LaScSb (space group I4/mmm), (103) surface, ending in half a plane of Sc over Sb | r2SCAN+rVV10 | moment within spheres of topmost atoms (Sc) 0.52 μB | moment within spheres of topmost atoms (La) 0.19 μB